DFT results

vdW-DF2 run on cubic NiSi (nickel silicide) (space group Fm3̄m, #225) finished: density of states within about 0.2 eV of the Fermi energy = 0.614 states/eV per atom, ⟨v_F⟩ = 7.707 10⁵ m/s, structural energy difference relative to the P213 form = 253.8 meV atom⁻¹